First-principles data

Q: What does a dielectric-dependent hybrid + spin-orbit coupling give for LaScO3/KTa0.75Sb0.25O3 on KTa0.75Sb0.25O3(001)?
A: The VBO (LaScO₃ − KTa₀.₇₅Sb₀.₂₅O₃) is 0.463 eV, the calculated band gap of LaScO₃ is 6.21 eV and the calculated band gap of KTa₀.₇₅Sb₀.₂₅O₃ is 4.12 eV.

Q: What does r²SCAN+rVV10 with HSE06 band edges give for the GaSe(0001) (P-6m2)/CdS(11-20) (P6₃mc) heterojunction?
A: The VBO (GaSe − CdS) is 0.950 eV and the CBO (GaSe − CdS) is 0.539 eV.

Task: estimate the r²SCAN+rVV10 with HSE06 band edges result for I-42d SiO2(001) on I-42m Ag2BaGeS4(001).
Answer: VBO (SiO₂ − Ag₂BaGeS₄) -3.81 eV and CBO (SiO₂ − Ag₂BaGeS₄) 2.39 eV

Q: What does r²SCAN+rVV10 give for the WN(0001) (P-6m2)/GdTaO₄(001) (P2/c) interface?
A: The shortest interfacial contact distance is 1.96 Å and the interface dipole potential is 0.611 eV.